DFT results

crystal & symmetry & system & method & ρ_res [μΩ cm] & ratio of residual resistivity ρ0 to defect content [μΩ cm per % of sites] \\
\hline
Al & Fm-3m & randomly placed W atoms on Al sites, 12.0 per 100 lattice sites, atoms at rest, averaged over directions & r²SCAN + Kubo-Greenwood on PBEsol geometries & 89.6 & 7.5 \\